GaAlNAs(11-20) (P3m1), 5.4 Å film | GGA-PBE | theoretical band gap 0.47 eV
BiSeCl(0 0 1) (Pnma), 7.8 Å film | GGA-PBE | surface energy 0.07 J m⁻²